First-principles data

formula; case; functional; remark; result
amorphous Si3N4 with 4.3 NH2 and 4.3 NH per nm²; "etch step (*N)SiF3 + HF(g) → *NH + SiF4(g) (HF breaking the last Si-N back bond, with a neighbouring group of the surface as the proton's relay; once the site has reacted with 2 HF), at the Si that starts bonded to F at 1.57, F at 1.58, F at 1.59 and N at 1.68 Å, whose 1.68 Å bond breaks, 1.16 nm² cell"; r2SCAN+rVV10; "one patch of a glass that a learned potential made; one site of one small amorphous model; the reference surface relaxed to a lower form; the surface is metastable, as it has a lower form"; "slab HOMO energy vs. vacuum before the reaction step -5.09 eV; pre-reaction lowest unoccupied energy level of the slab with respect to vacuum -0.93 eV"
(10-10) α-quartz SiO2 bearing 7.6 vicinal OH groups per nm²; etch step (*O)3Si(OH) + HF(g) + H2O(g) → (*O)3SiF + H2O(g) + H2O(g) (HF replacing OH, with H2O as the proton's relay), 1.31 nm² cell; r2SCAN+rVV10; -; "slab HOMO energy vs. vacuum before the reaction step -8.50 eV; pre-reaction lowest unoccupied energy level of the slab with respect to vacuum -2.06 eV; slab HOMO energy vs. vacuum after reaction, with any gas-phase product removed -8.35 eV; position of the slab's lowest empty electronic level after the step and loss of any gaseous product (vacuum level set to zero) -2.05 eV"